Computed values

La2NTe (Cccm), neutral tellurium vacancy, 32-site supercell, all Δμ = 0 relative to the elemental phases | r2SCAN | defect formation enthalpy ΔHf 3.77 eV
PtCu6 (I4/mmm), (101) surface, 8.0 Å slab | PBEsol | density of states within about 0.2 eV of the Fermi energy 0.414 states/eV per atom
YAgS2 (C2), (100) surface, 13.3 Å slab | r²SCAN+D3(BJ)-ATM | EA 4.29 eV
Mg3SnSe4 (I-42m), (100) surface, 12.3 Å slab | r2SCAN | average nearest-neighbour interatomic distance 2.529 Å | height difference between the highest and lowest nuclei in the film 11.48 Å | min. internuclear distance 2.403 Å